Simulation summary

[SevenNet-0+D3(BJ) (machine-learned potential)] K₈Sn₃SiO₁₂ [Pm, No. 6] (remark: doubtful: the cell and its end members may not have kept one structure): energy of mixing from K2SnO3 and K2SiO3 in the Pnma structure = 28.22 meV/atom